Sc5Sb4S [I4/mmm] by DFT-r2SCAN -> elastic constant (C11) 125 GPa, elastic constant (C12) 64.9 GPa, elastic constant (C13) 27.2 GPa, elastic constant (C33) 170 GPa, elastic constant (C44) 32.6 GPa, elastic constant (C66) 71.2 GPa